Computed values

r²SCAN ΔSCF on HSE06 geometries gives a Si atom (bonded to 1 F at 1.61 Å, 2 Si at 2.34 to 2.35 Å and 1 Ge at 2.35 Å; bonded to the added F; 0.9 Å into the Si0.75Ge0.25 from the interface) at a Si dangling bond (backed by two Si and one Ge) with added F (charge 0; 0.3 Å into the Si0.75Ge0.25 from the interface) in a stack of SiO2/Si0.75Ge0.25(110) strained to Si (remark: atoms' shifts narrowly missed their lab check; one small model of the interface; the frozen core made Si's shifts 12% too large in test molecules) a ΔEB(Si 2p) relative to the same atom in the defect-free system of 1.01 eV.
PBE0-D3(BJ)//ωB97X-D3(BJ) gives the gas-phase abstraction RuF5 + CH3 → RuF4 + CH3F (remark: the same calculation in ωB97M-V missed its lab check on transition metals' reaction enthalpies) an enthalpy of reaction at 298 K of -208.3 kJ mol⁻¹.
DFT (r2SCAN) predicts that a Ga atom (bonded to 4 O; 2.51 Å from the defect) at an O vacancy holding two H (charge +2; as one H on metal and a hydroxyl; the missing O was bonded to 2 Ga and 1 Zn; nearest metals Ga at 1.7 Å, Zn at 2.0 Å, Ga at 2.5 Å, Zn at 2.9 Å and Ga at 3.1 Å) in amorphous Ga-Zn-O with Ga:Zn = 2:1 (remark: not checked against measurements; a learned potential made the glass; includes a lasting rearrangement of the glass; without the cell's charged background, about 0.2 eV higher per unit of positive charge; with the core hole its sign may differ) has an initial-state Ga 1s binding energy relative to the average for gallium in the defect-free film of 0.28 eV and a Ga 1s binding energy shift in the initial-state approximation, relative to the same atom without the defect of -0.06 eV.
DD-PBE0 on r²SCAN geometries gives interstitial Au in a-SiCN:H with 39 at.% H (-1 charge state, Fermi level at the middle of the gap, averaged over supercells using the most stable site in each) (remark: not checked against measurements; the glass is a bond-switching model) a dissolution energy with respect to a free Au atom of -1.46 eV.
HSE06 on r²SCAN+rVV10 geometries predicts that wurtzite GaN alloyed with Mg and Si at 8.33% and 8.33% of the cation sites, respectively ((0001) film, +2% biaxial strain, one Ga40Mg4Si4N48 SQS, lowest-barrier unconstrained switching path found, 48 f.u.) (remark: not checked against measurements) has a switching barrier Eb of 91.1 meV per formula unit.
rev-vdW-DF2//r²SCAN+rVV10 gives the removal of one surface atom as SiHBr(g) on initially bare Si(111), with adatoms and rest atoms (2×2), after adsorbing 3.9 HBr per nm² (1.53 nm² cell) (remark: not checked against measurements; a rebuilt layer, which a real surface needn't reach; an upper bound) a ΔE_rem (minimum over sites found, any ligands supplied by the surface) of 4.10 eV.
dielectric-dependent range-separated hybrid r²SCAN predicts that Ni replacing one P atom in isolated phosphorene (remark: depends on the cell's size; such values missed their lab check) has a (+/0) thermodynamic transition level above the valence band edge of 0.00 eV, a (+/0) thermodynamic transition level below the conduction band edge of 2.16 eV and a charge-state transition energy E(+1/0) on the absolute vacuum scale of -5.76 eV.
DFT (r2SCAN) predicts that Pt at the Σ5 (310)[001] symmetric tilt grain boundary in fcc Cu (one solute atom per 0.81 nm²) (remark: not checked against measurements) has a surface segregation energy from a substitutional site in bulk Cu, solute at its most stable site on either fracture surface (negative if bound) of -0.09 eV.
HISS predicts that N on O's site in monoclinic ZrO2 [P21/c] (on the O site with 3 Zr neighbours at a mean 2.09 Å, net spin 1 μB at charge +2 and 0 μB at charge +1, in a metastable form at charge +2) (remark: one charge is never the lowest (negative U); such values missed their lab check) has a photon energy of vertical emission on electron capture at charge +2, if radiative of 2.45 eV and a vertical optical ionization energy, electron to the conduction band, initial charge state +1 of 5.34 eV.
rev-vdW-DF2//r²SCAN+rVV10 predicts that the reaction GaMe3 → GaMe2* + Me* (dissociative adsorption) on bare HfO2(-111) (monoclinic) (slab area 1.31 nm² per cell) (remark: r2SCAN+rVV10 missed its lab check on barriers; the saddle may be that of another motion) has an activation energy from the adsorbed state of 0.37 eV, an E(TS) − E(separated reactants) of -0.90 eV and a reverse activation energy of 0.07 eV.
hybrid DFT (HSE06) gives H_i near the SiO2/GaN interface, both polar faces of GaN (depth 4.8 Å in GaN from interface 2 (N-polar (000-1) GaN/SiO2), q = +1: bonded to 1 N, q = -1: bonded to 3 Ga) (remark: one site in one model; a metastable level; this method missed its lab check) a vertical charge transition level above the GaN VBM (charge 0 → -1) of 3.08 eV, a lattice relaxation energy following the vertical 0 → -1 transition of 1.10 eV, a vertical charge transition level above the GaN VBM (charge -1 → 0) of 1.09 eV, a lattice relaxation energy following the vertical -1 → 0 transition of 0.89 eV and a ΔQ (0/-1) of 2.3 amu^½ Å.
rev-vdW-DF2//r²SCAN+rVV10 gives the reaction Ga(CH3)3(g) → Ga(CH3)2* + CH3* (dissociative adsorption) at two atoms of one trimer (bare As and bare As) on clean InAs(111)B-2×2 (1.92 nm² cell) (remark: r2SCAN+rVV10 missed its lab check on barriers; other bonds change too) a reverse activation energy of 0.59 eV.
DFT (r2SCAN) gives V segregant at the Ti-terminated Cu(111)/TiN(111) coincidence interface (Γ = 1/0.66 atoms/nm², 4:3 interface supercell, twisted by 30°, TiN lattice strained -2.4% and -2.4%) (remark: this method missed its lab check; an idealized interface, with no sites tried inside the TiN; the conductor would break within itself first) a Rice-Wang ΔW_sep per solute, solute retained on the cleaved TiN surface (< 0 embrittling) of 0.33 eV and a solute effect on work of separation, ΔW_sep per unit area, solute on the TiN cleavage surface of 0.08 J/m².
r²SCAN+rVV10 gives the reaction OH* → O* + H* (ligand's decomposition on a metal; following H2O → OH* + H) on bare W(110) surface (periodic surface cell, 1.13 nm²) (remark: not checked against measurements) a forward reaction barrier, Ea,fwd of 0.56 eV and a reverse activation energy of 1.89 eV.
r²SCAN + Kubo-Greenwood on PBEsol geometries gives randomly placed Zr atoms on Al sites in Al [Fm-3m] (12.0 per 100 lattice sites, atoms at rest, averaged over directions) a residual electrical resistivity of 68.9 μΩ-cm and a residual resistivity per unit defect concentration of 5.7 μΩ cm per % of sites.
r²SCAN+rVV10 gives the reaction Si-O + HBr → Si-Br + H-O of one molecule with one Si-O bond in B/P co-doped amorphous silica (3 B and 2 P per 14 Si, Si28B6P4O75 supercell) (single typical site: bond length 1.62 Å, Si under attack with 4 O neighbors, departing O with 2 Si neighbors and a bond angle of 142°) (remark: the glass is a bond-switching model) a zero-point vibrational energy correction for the pre-reactive complex with respect to the separated molecule and glass of 0.05 eV.
DFT (r2SCAN) gives W diffusion along the Σ7 (0001) twist grain boundary in hcp Ru (remark: this method missed its lab check) an energy penalty for substitutional occupancy by W relative to its most stable state there of 0.00 eV and an excess energy of the W_Ru–V_Ru defect complex over the most favorable W state there of 1.80 eV.
r²SCAN molecular dynamics gives a recoiling B atom in BN (hexagonal BN structure, atom with 3 N neighbours, 192 atoms at 0 K, lattice from r2SCAN+rVV10, recoil direction [-1 0.31 0.69 0.57] (47° from a bond), passing 0.8 Å from the N atom 4.0 Å along the path) (remark: not checked against measurements; from the kinematics of one head-on collision with a free atom) a minimum incident Xe ion energy to transfer the threshold displacement energy (any surviving defect) of 146 eV and a minimum electron kinetic energy to reach the recoil threshold for any residual lattice damage of 173 keV.
transition-state theory on r²SCAN+rVV10 with PBEsol's prefactor predicts that a single Co adatom on the Ta(110) surface whose outermost layer is one-quarter Mn (remark: not checked against measurements; the adatom is partly embedded, or the surface buckles under it; functionals disagree on its spin; the clean slab's structure differs between functionals; the added element's arrangement is assumed) has a per-path rate constant for hopping in the lowest-barrier direction at 25 °C of 0.034 s⁻¹, a per-path rate constant for hopping in the lowest-barrier direction at 100 °C of 24 s⁻¹, a per-path rate constant for hopping in the lowest-barrier direction at 250 °C of 44000 s⁻¹ and a per-path rate constant for hopping in the lowest-barrier direction at 400 °C of 2.8e+06 s⁻¹.
r²SCAN with HSE06 band edges predicts that a Ni-for-Al substitution in ordered Ga0.75Al0.25P [P-43m, No. 215] (atomically ordered alloy) (remark: this method missed its lab check) has a highest thermodynamically stable charge state of 0.00 e and a minimum stable charge state of -2 e.
transition-state theory on r²SCAN+rVV10 gives the reaction Si-O + H2 → Si-H + H-O of one molecule with one Si-O bond in amorphous Zn2SiO4 network (at one 1.6 Å bond of the attacked SiO4 unit, selected for low transition-state energy, the leaving O bridging 1 Si and 1 Zn at an angle of 109°) (remark: not checked against measurements; a learned potential made the glass; the search is unsure in glasses with a metal; reducing the cations instead may be far more favourable; the highest of 2 saddles; rough, as the saddle's unstable mode wasn't resolved; a higher saddle may lie on the way; no tunnelling or back reaction) a lg r at 400 °C (reaction frequency r per bond in s⁻¹, gas uptake equilibrated at 1 bar) of -3.2 and a lg r at 900 °C (reaction frequency r per bond in s⁻¹, gas uptake equilibrated at 1 bar) of 0.8.
hybrid DFT (HSE06) gives C on N's site with added H near the interface of Al2O3 on GaN(0001) (6.1 Å deep in GaN, interface 2, N-face (000-1) GaN/Al2O3) (remark: one site in one model; the passivant doesn't stay bonded at the defect; not checked against measurements) a binding energy of H relative to a free H atom (positive if bound), charge state +1 before and after binding of 2.90 eV.
ωB97M-V/C-PCM//B3LYP-D4 gives the aqueous cleavage of the Si-Ge bond of SiH-Ge at a corner of a ten-atom cage cut from silicon and capped with H, as on a (111) face, with Si elsewhere (a cluster model of SiGe) by HF2⁻ (plus 3 explicit H2O, etchant conc. 1 M, proceeding associatively) (remark: this method missed its lab check; no saddle was found, so a constrained structure stands in for it) a Gibbs free energy of TS2 (Si–Ge bond cleavage) relative to the separated reactants at 25 °C of 90.7 kJ mol⁻¹.
DFT (r2SCAN) predicts that a Zn atom (bonded to 4 O; 3.67 Å from the defect) at interstitial H (charge +1; as a hydroxyl; nearest metals Zn at 2.5 Å, Zn at 2.5 Å, In at 2.6 Å, In at 2.7 Å and In at 2.8 Å) in amorphous 1:3:2 indium-gallium-zinc oxide (remark: such values missed their lab check; a learned potential made the glass) has a ⁶⁷Zn quadrupolar coupling constant C_Q of 23.3 MHz and a quadrupolar asymmetry parameter ηQ of 0.45.
ωB97M-V//r²SCAN+rVV10 gives the reaction Hf* + 4 F* + SiH4(g) → Hf vacancy + HfHF3(g) + SiH3F(g) at a top Hf atom (originally bonded to 6 F) on (-111) facet of HfF4 (1.78 nm^2 surface supercell) (remark: r2SCAN+rVV10 missed its lab check on which materials etch) an overall ΔE per removed atom of 3.85 eV.
harmonic transition-state theory on optB88-vdW//rev-vdW-DF2 gives the reaction Co(EtCp)2* → Co(cyclo[C(CHCH3)CHCHCHCH])(EtCp)* + H* on Si-terminated CoSi2(111) precovered with 2.0 (EtCp) per nm² (cell cross-section 1.49 nm^2) (remark: the same calculation in rev-vdW-DF2 missed its lab check on clean surfaces' barriers; the layer rearranges into a higher form than its reference, and a lower one may exist; the search may have missed a lower arrangement of the layer; may be too fast, as any rise to the separated fragments isn't counted) a log10 of the rate constant of the forward reaction in s⁻¹ at 200 °C of -4.1, a log10 of the rate constant of the forward reaction in s⁻¹ at 300 °C of -1.2, a log10 of the rate constant of the forward reaction in s⁻¹ at 400 °C of 0.8 and a log10(reaction probability per collision from the gas) at 300 °C, site blocking by the layer ignored of -10.0.
hybrid DFT (HSE06) predicts that S migration by the vacancy mechanism in ZrSiO4 [I41/amd] (path: the lowest for long-range travel, on O's site, paired with a vacancy of O, charge +2) (remark: not checked against measurements) has a lowest eigenvalue of the saddle-point elastic dipole tensor relative to the orientation-averaged ground state (positive for lattice expansion) of -7.9 eV, a middle principal value of the elastic dipole difference between the transition state and the orientational average of the ground state, positive for expansion of 12.6 eV and a largest principal value of the saddle-point elastic dipole tensor relative to the orientationally averaged ground-state dipole tensor (positive for lattice expansion) of 19.9 eV.
hybrid DFT (HSE06) gives Cu on La's site in hexagonal La2O3 [P-3m1] (charge -1, spin 1/2, about Cs symmetry, nucleus: O with 1 Cu at 2.05 Å and 3 La at 2.35 to 2.38 Å, 2.05 Å from the atom with the most spin) an isotropic ¹⁷O hyperfine constant A_iso of -42.8 MHz, a ¹⁷O dipolar hyperfine coupling T (A∥ = a_iso + 2T) of -14.7 MHz, an electric quadrupole interaction constant eQV_zz/h of O-17 of -3.20 MHz, an electric field gradient asymmetry parameter of 0.23, a N↑ − N↓ in the atom's Voronoi cell of 0.086 electrons and a l = 0 projected spin population in the atom's PAW sphere of 0.005 electrons.
LAK on r²SCAN geometries predicts that a Zn atom (bonded to 4 O; 2.86 Å from the defect) at interstitial H (charge +1; as a hydroxyl; nearest metals Zn at 2.4 Å, Zn at 2.5 Å, Zn at 2.6 Å, Zn at 2.8 Å and Zn at 2.8 Å) in amorphous Ga-Zn-O with Ga:Zn = 1:5 (remark: such values missed their lab check; a learned potential made the glass) has a ⁶⁷Zn quadrupolar coupling constant C_Q of 8.5 MHz.
PBEsol on HSE06 geometries predicts that the As–Cd complex (As_N–Cd_Ga) in wurtzite GaN [P63mc, No. 186] (charge 0, spin 1/2, about Cs symmetry, nucleus: Ga with 3 N at 1.92 to 1.94 Å and 1 As at 2.28 Å, 2.28 Å from the atom with the most spin) has an e²qQ/h for ⁶⁹Ga of 15.2 MHz and a N↑ − N↓ in the atom's Voronoi cell of 0.010 electrons.
hybrid DFT (HSE06) predicts that F on O's site next to Li on Ga's site in beta-Ga2O3 [C2/m] (charge +2, spin 3/2, on the Ga site with 4 O at a mean 1.84 Å and the O site with 4 Ga at a mean 2.01 Å, about Cs symmetry, nucleus: Ga with 6 O at 1.93 to 2.06 Å, 4.4 Å from the atom with the most spin, mean of 2 alike) (remark: the ground state is unsure; the isotropic part lacks core polarization) has a ⁶⁹Ga A-tensor eigenvalue of least magnitude of -18.1 MHz, a ⁶⁹Ga principal hyperfine coupling constant (second largest in magnitude) of -18.5 MHz and a ⁶⁹Ga principal hyperfine coupling constant (largest in magnitude) of -18.9 MHz.
r²SCAN+rVV10 with HSE06 band edges predicts that a Cu interstitial in alpha-MoO3 (remark: a lower state may be missing; such peaks were too low in GaN) has a luminescence band maximum for radiative capture of a hole by the defect with charge +1 of 1.01 eV.